Formula	Symmetry	System	Functional	Average surface stress (fxx + fyy)/2 (positive in tension) [N/m]
TbAgAs2 (100)	Pnma, orthorhombic	terminated by a half layer of As over Tb	r2SCAN	-0.3